According to r2SCAN, hexagonal SrCaCu₄Ge₂ (P6̄m2) has a distance between the nearest copper and germanium atoms of 2.44 angstrom, a distance between the nearest calcium and copper atoms of 2.87 angstrom and a distance between the nearest strontium and copper atoms of 3.11 angstrom. At the r2SCAN+rVV10 level, RbKNaAs (P-3m1) shows a distance between the nearest sodium and arsenic atoms of 3.09 angstrom, a distance between the nearest potassium and arsenic atoms of 3.48 angstrom and a distance between the nearest rubidium and potassium atoms of 3.54 angstrom. At the r2SCAN+rVV10 level, cubic Bi₂MgS₄ (Fd3̄m) shows a distance between the nearest magnesium and sulfur atoms of 2.48 angstrom and a distance between the nearest bismuth and sulfur atoms of 2.81 angstrom. According to r2SCAN+rVV10, CdSb2 (I4122) has a nearest-neighbour Sb–Sb distance of 2.83 angstrom and a distance between the nearest cadmium and antimony atoms of 2.90 angstrom. At the r2SCAN level, monoclinic Sc₂Nb₄Si₃C₃ (C2/c) shows a distance between the nearest niobium and carbon atoms of 2.16 angstrom, a distance between the nearest scandium and carbon atoms of 2.30 angstrom and a distance between the nearest niobium and silicon atoms of 2.71 angstrom. According to r2SCAN, tetragonal Sr₂Ga₅Al₃ (P4̄m2) has a distance between the nearest gallium and aluminum atoms of 2.55 angstrom, a nearest-neighbour Ga–Ga distance of 2.63 angstrom, a nearest-neighbour Al–Al distance of 2.66 angstrom and a distance between the nearest strontium and gallium atoms of 3.38 angstrom. According to r2SCAN, tetragonal Mn₃Au₅ (P4/mmm) has a distance between the nearest manganese and gold atoms of 2.75 angstrom. At the r2SCAN level, orthorhombic Pd₃Bi₂Sb (Cmcm) shows a distance between the nearest palladium and antimony atoms of 2.73 angstrom and a distance between the nearest palladium and bismuth atoms of 2.86 angstrom. According to r2SCAN, monoclinic Zn₂Ga₅ (C2/c) has a distance between the nearest zinc and gallium atoms of 2.66 angstrom. According to r2SCAN, orthorhombic Sc₅Sb₂ (Cmcm) has a distance between the nearest scandium and antimony atoms of 2.93 angstrom and a nearest-neighbour Sc–Sc distance of 3.00 angstrom. According to r2SCAN, orthorhombic ZrPdZn (Cmcm) has a nearest-neighbour Zn–Zn distance of 2.64 angstrom, a distance between the nearest palladium and zinc atoms of 2.72 angstrom and a distance between the nearest zirconium and palladium atoms of 2.77 angstrom. At the r2SCAN level, tetragonal Zr₂Ga (I4/mcm) shows a nearest-neighbour Ga–Ga distance of 2.73 angstrom and a distance between the nearest zirconium and gallium atoms of 2.88 angstrom. At the r2SCAN level, NbFeSn (F-43m) shows a distance between the nearest iron and tin atoms of 2.61 angstrom and a distance between the nearest niobium and iron atoms of 2.61 angstrom. According to r2SCAN, monoclinic Ca₂Pt₂Al₃Sn (Cm) has a distance between the nearest platinum and aluminum atoms of 2.51 angstrom, a distance between the nearest platinum and tin atoms of 2.72 angstrom and a distance between the nearest calcium and platinum atoms of 2.89 angstrom. At the r2SCAN+rVV10 level, rhombohedral RbK₂Au₃As₂ (R3̄m) shows a distance between the nearest gold and arsenic atoms of 2.51 angstrom, a distance between the nearest potassium and arsenic atoms of 3.28 angstrom and a distance between the nearest rubidium and gold atoms of 3.82 angstrom. At the r2SCAN level, cubic Hf₆Zr₂N (Fm3̄m) shows a distance between the nearest hafnium and nitrogen atoms of 2.26 angstrom and a distance between the nearest hafnium and zirconium atoms of 3.19 angstrom. At the r2SCAN level, orthorhombic Hg₂(HF₂)F₃ (Cmcm) shows a distance between the nearest hydrogen and fluorine atoms of 1.14 angstrom and a distance between the nearest mercury and fluorine atoms of 2.18 angstrom. At the r2SCAN level, orthorhombic NbPdPt₆ (Fmmm) shows a distance between the nearest niobium and platinum atoms of 2.76 angstrom, a nearest-neighbour Pt–Pt distance of 2.77 angstrom and a distance between the nearest niobium and palladium atoms of 2.79 angstrom. According to r2SCAN+rVV10, triclinic CH₂N₆O₂ (P1̄) has a distance between the nearest hydrogen and nitrogen atoms of 1.01 angstrom, a nearest-neighbour N–N distance of 1.12 angstrom, a distance between the nearest oxygen and nitrogen atoms of 1.24 angstrom and a distance between the nearest carbon and nitrogen atoms of 1.31 angstrom. At the r2SCAN level, K2Zn2Be3F12 (P213) shows a distance between the nearest beryllium and fluorine atoms of 1.53 angstrom, a distance between the nearest zinc and fluorine atoms of 1.99 angstrom and a distance between the nearest potassium and fluorine atoms of 2.80 angstrom. At the r2SCAN level, tetragonal Ti₃Ir₂Pd (P4/mmm) shows a distance between the nearest titanium and iridium atoms of 2.66 angstrom and a distance between the nearest titanium and palladium atoms of 2.80 angstrom. According to r2SCAN+rVV10, monoclinic Sn₃Br₅F (C2/m) has a distance between the nearest tin and fluorine atoms of 2.25 angstrom and a distance between the nearest tin and bromine atoms of 2.66 angstrom. According to r2SCAN, orthorhombic CaBi₂O(PO₄)₂ (Pnma) has a distance between the nearest phosphorus and oxygen atoms of 1.52 angstrom, a distance between the nearest bismuth and oxygen atoms of 2.15 angstrom and a distance between the nearest calcium and oxygen atoms of 2.31 angstrom. At the r2SCAN level, hexagonal ScAgIn (P6₃/mmc) shows a distance between the nearest silver and indium atoms of 2.74 angstrom and a distance between the nearest scandium and silver atoms of 3.17 angstrom.